Calculated properties

## orthorhombic Mg<sub>2</sub>Pt<sub>3</sub>Al in Cmmm, orthorhombic, (010) surface plane, thickness t = 18.5 Å
DFT (LDA) results
remark: doubtful: it includes the strain energy of another functional's geometry
specific surface energy: 2.02 J/m2

## rhombohedral Y<sub>7</sub>RuI<sub>12</sub> in R-3, rhombohedral, Lu substituting for Y (Lu<sub>Y</sub>) (6-fold site), 1 of 14 replaced
DFT-r2SCAN results
ΔE<sub>sub</sub>: 0.39 eV

## orthorhombic AgSbSe in Pnma, orthorhombic, (010) surface plane, thickness t = 8.6 Å
DFT-PBEsol results
specific surface energy: 0.35 J/m2

## monoclinic K<sub>4</sub>NiPdTe<sub>4</sub> in C2/m, monoclinic
DFT-r2SCAN results
volume: 32.1 A^3/atom